- corundum (aluminum(III) oxide), carbon at the oxygen position, charge +3, spin 1/2, about C1 symmetry, nucleus: Al with 5 O at 1.85 to 1.97 Å and 1 C at 2.18 Å, 2.18 Å from the atom with the most spin: DD-PBE0 on HSE06 geometries (remark: the isotropic part lacks core polarization) a_iso(²⁷Al) 12.6 MHz, axial part b of the aluminum-27 hyperfine interaction (A∥ = A_iso + 2b) 6.09 MHz
- aluminium nitride, aluminum-site vacancy, charge -1, spin 1, about Cs symmetry, nucleus: Al with 4 N at 1.87 to 1.93 Å, 1.87 Å from the atom with the most spin, mean of 2 alike: DD-PBE0 on HSE06 geometries (remark: the isotropic part lacks core polarization) a_iso(²⁷Al) -13.7 MHz, axial part b of the aluminum-27 hyperfine interaction (A∥ = A_iso + 2b) 0.47 MHz